{"formula": "LaHf2Ga2", "sg": "I4/mmm", "xc": "r2SCAN+rVV10", "density of electronic states g(E) within roughly 0.2 eV on either side of the Fermi level [states/eV per atom]": 1.092}
{"formula": "Ti2SnN", "sg": "R3m, rhombohedral", "xc": "LDA+SOC", "density of electronic states g(E) within roughly 0.2 eV on either side of the Fermi level [states/eV per atom]": 0.621, "mean magnitude of the group velocity on the Fermi surface [10⁵ m/s]": 3.517}
{"formula": "TiPtS2Se2", "sg": "P-3m1, trigonal", "xc": "DFT-LDA", "density of electronic states g(E) within roughly 0.2 eV on either side of the Fermi level [states/eV per atom]": 0.387}
{"formula": "Hf4NiAl", "sg": "I422, tetragonal", "xc": "rVV10", "density of electronic states g(E) within roughly 0.2 eV on either side of the Fermi level [states/eV per atom]": 1.153}